Within r²SCAN+rVV10, a (010)-oriented surface of MgTe2O5 (space group Pbcn) is found to have an ionisation energy I at the semilocal level of 6.04 eV and a semilocal EA of 3.35 eV.

Y3AgN (space group Pm-3m) was studied in r2SCAN, where its magnetic moment equals 0.25 μB/atom.

The (11-23) surface of Na8Si7O18 (space group R-3m) was studied in r2SCAN (remark: may be polar), where its specific surface energy equals 1.41 J/m^2.

Within r2SCAN, Co3Ga (space group P63/mmc) is found to have a lowest E_f (antisite pair) of 0.05 eV.

A H_i center in C6O2F4 (space group P21/c) was studied in the study of a defect in HSE06 (with r²SCAN+rVV10's lattice and size correction), where its E_C − E_D (HSE06) equals 1.85 eV, its min(E_T − E_V, E_C − E_T) for the deepest defect level in HSE06 equals 0.98 eV and its HSE06 ΔE_form(H_i, q = +1) at the top of the valence band with the chemical potential taken from H2 gas equals -0.82 eV.

A (001)-oriented surface of Mg4Hg3Sn (space group P4/mmm) was studied in r2SCAN, where its vacuum work function equals 4.39 eV.

Within r2SCAN, YZr4N5 (space group I4/m) is found to have a bulk modulus K of 243 GPa.

Pb15CoTe24 (space group P1) was studied in r²SCAN+rVV10, where its bulk modulus K equals 29 GPa.

Li4Ta3NbO12 (space group R3) was studied in r2SCAN, where its bulk modulus K equals 129 GPa.

A Na_Hg center in cinnabar-type HgSe was studied in the study of a defect (r²SCAN+rVV10, along one configuration coordinate), where its full width at half-maximum (FWHM) of the defect-related PL band at 300 K equals 0.30 eV and its Huang-Rhys factor of the defect equals 23.7.

Mg3Si2 (space group P4/mbm) was studied in r2SCAN, where its lowest E_f (antisite pair) equals 1.83 eV.

Cu2GeSe2S (space group Imm2) was studied in r2SCAN, where its ΔE_f equals -0.31 eV per atom.